- monoclinic HfO$_2$(010) with molybdenum(110) top and bottom electrodes, H on O's site (1.8 Å into the monoclinic HfO2(010) from the electrode's outer plane; nearest its centre are H at 0.0 Å, Mo at 1.8 Å and Hf at 2.0 Å) in a stack: PBEsol on r2SCAN geometries (remark: atoms' shifts narrowly missed their lab check; one small model of the interface; atoms move off their sites) change in initial-state Mo 3d binding energy caused by the defect at one atom 3.5 Å from its centre -0.05 eV, change in initial-state Hf 4f binding energy caused by the defect at one atom 3.5 Å from its centre -0.07 eV, change in initial-state O 1s binding energy caused by the defect at one atom 3.5 Å from its centre 0.00 eV, change in initial-state Hf 4f binding energy caused by the defect at one atom 3.6 Å from its centre 0.04 eV